| compound | space group | case | functional | remark | result |
|---|---|---|---|---|---|
| In4Te2SeS | R3m | ε_biax = +1.5% in the (0001) plane | r2SCAN+D3(BJ) | - | energy relative to the unstrained cell 3.088 meV/atom; mean in-plane stress, positive in tension 1.016 GPa |
| chalcopyrite CdSnAs2 | - | ε_biax = +3% in the (001) plane | HSE06 | - | energy relative to the unstrained cell 10.78 meV/atom; mean in-plane stress, positive in tension 1.820 GPa |
| Ta8Ru | I4/mmm | +3% biaxial strain in the (100) plane | PET-OMAD-S (machine-learned potential) | - | energy relative to the unstrained cell 22.15 meV/atom; mean in-plane stress, positive in tension 6.955 GPa |
| antifluorite Mg2C | - | uniaxial strain ε = -1% along [111] | r²SCAN | - | energy relative to the unstrained cell 0.676 meV/atom; uniaxial stress, positive in tension -1.642 GPa |
| FeRh3Al2 | P4/mmm | ε_biax = -2.4% in the (001) plane | PBEsol | - | energy relative to the unstrained cell 13.91 meV/atom; mean in-plane stress, positive in tension -6.675 GPa |
| UO3 | P212121 | strained +5.4% in shear between [100] and [010] | PBEsol | - | energy relative to the unstrained cell 12.99 meV/atom |
| AlGa4NP4 | P1 | ε_biax = -2.4% in the (001) plane | PET-OMAD-S (machine-learned potential) | - | energy relative to the unstrained cell 11.35 meV/atom; mean in-plane stress, positive in tension -4.304 GPa |
| L12 TiPd3 | Pm-3m | -3% biaxial strain in the (111) plane, other dimensions held | MEAM (force field) | - | energy relative to the unstrained cell 39.16 meV/atom; mean in-plane stress, positive in tension -15.37 GPa |
| Mn3Co2Ni7 | Pmmm | uniaxial strain ε = -1.5% along [100] | PET-OMat-S (machine-learned potential) | - | energy relative to the unstrained cell 0.886 meV/atom; uniaxial stress, positive in tension -1.646 GPa |
| Cr2B | I4/mcm | -2% biaxial strain in the (001) plane | MACE-MPA-0 (machine-learned potential) | - | energy relative to the unstrained cell 14.05 meV/atom; mean in-plane stress, positive in tension -12.07 GPa |
| La3Mg4Lu | P4/mmm | ε_biax = +2.25% in the (001) plane | MACE-MPA-0 (machine-learned potential) | - | energy relative to the unstrained cell 4.491 meV/atom; mean in-plane stress, positive in tension 1.107 GPa |
| Eu2MgZnAl6 | C222 | (100)-plane biaxial strain: +3%, cell clamped out of plane | PET-OMat-S (machine-learned potential) | - | energy relative to the unstrained cell 15.26 meV/atom; mean in-plane stress, positive in tension 3.530 GPa |
| CsRb2CdF5 | Immm | ε_biax = -0.75% in the (100) plane | PBEsol | - | energy relative to the unstrained cell 0.822 meV/atom; mean in-plane stress, positive in tension -0.586 GPa |
| RbKC2O2 | Cmcm | -1.5% uniaxial strain along [010] | r²SCAN | - | energy relative to the unstrained cell 1.346 meV/atom; uniaxial stress, positive in tension -1.483 GPa |
| NbMoCr3C2 | Cm | uniaxial strain ε = +1% along [001] | r²SCAN | - | energy relative to the unstrained cell 0.590 meV/atom; uniaxial stress, positive in tension 1.876 GPa |
| scheelite-type YVO4 | - | uniaxial strain ε = -3% along [001] | PBEsol | - | energy relative to the unstrained cell 5.908 meV/atom; uniaxial stress, positive in tension -5.361 GPa |
| RuAl2 | I4/mmm | uniaxial strain ε = +0.5% along [001] | MACE-MPA-0 (machine-learned potential) | - | energy relative to the unstrained cell 0.273 meV/atom; uniaxial stress, positive in tension 1.266 GPa |
| GeSi5 | P-3m1 | uniaxial strain ε = +2% along [0001] | PBEsol | - | energy relative to the unstrained cell 4.302 meV/atom; uniaxial stress, positive in tension 3.362 GPa |
| h-BN | P63/mmc | -1.2% uniaxial strain along [1-100] | rev-vdW-DF2 | - | energy relative to the unstrained cell 3.522 meV/atom; uniaxial stress, positive in tension -10.27 GPa |
| cubic TiS2 | - | (110)-plane biaxial strain: +2%, cell clamped out of plane | PBEsol | - | energy relative to the unstrained cell 5.023 meV/atom; mean in-plane stress, positive in tension 2.366 GPa |
| Sr2CdGeN | P21/m | ε_biax = -3% in the (001) plane | r²SCAN | doubtful | energy relative to the unstrained cell 15.11 meV/atom |
| BeAg2SnSe4 | I-42m | ε_biax = +2% in the (001) plane | r²SCAN | - | energy relative to the unstrained cell 3.690 meV/atom; mean in-plane stress, positive in tension 1.200 GPa |
| Zr3TiO8 | I-42m | -0.8% biaxial strain in the (001) plane | PET-MAD-S 1.6 (machine-learned potential) | - | energy relative to the unstrained cell 2.241 meV/atom; mean in-plane stress, positive in tension -4.125 GPa |
| Mo2AlN | P63/mmc | ε_biax = +1% in the (11-20) plane | PET-OMat-S (machine-learned potential) | - | energy relative to the unstrained cell 2.285 meV/atom; mean in-plane stress, positive in tension 3.044 GPa |
| HfNb3In2 | P1 | ε_biax = -3% in the (001) plane | SevenNet-l3i5 (machine-learned potential) | - | energy relative to the unstrained cell 16.74 meV/atom; mean in-plane stress, positive in tension -4.724 GPa |
| Pb3Sn3S4Se2 | P3m1 | uniaxial strain ε = -3% along [11-20] | r2SCAN+SOC | doubtful: the cells may differ in a second way, such as a distortion that only some of them made, so their differences needn't come from the stated change | energy relative to the unstrained cell 3.029 meV/atom |
| 87R-SiC | - | uniaxial strain ∥ [1-100]: +1.5%, transverse dimensions constant | PBEsol | - | energy relative to the unstrained cell 3.516 meV/atom; uniaxial stress, positive in tension 7.196 GPa |
| Ni2Cu3 | Immm | (100)-plane biaxial strain: +2%, cell clamped out of plane | MEAM (force field) | - | energy relative to the unstrained cell 9.916 meV/atom; mean in-plane stress, positive in tension 6.584 GPa |
| LuScTa2O8 | P2 | (100)-plane biaxial strain: +1.5%, cell clamped out of plane | MACE-MPA-0 (machine-learned potential) | - | energy relative to the unstrained cell 5.920 meV/atom; mean in-plane stress, positive in tension 5.047 GPa |
| SmAsO4 | I41/a | -0.8% biaxial strain in the (001) plane | PET-OMat-S (machine-learned potential) | - | energy relative to the unstrained cell 1.361 meV/atom; mean in-plane stress, positive in tension -2.175 GPa |
| stannite Cu2HgSnTe4 | - | ε_biax = +3% in the (100) plane | PET-MAD-S 1.6+D3(BJ) (machine-learned potential) | - | energy relative to the unstrained cell 6.921 meV/atom; mean in-plane stress, positive in tension 1.272 GPa |
| WRuCu | I4mm | ε_biax = -2% in the (110) plane | MACE-MPA-0 (machine-learned potential) | - | energy relative to the unstrained cell 19.66 meV/atom; mean in-plane stress, positive in tension -12.17 GPa |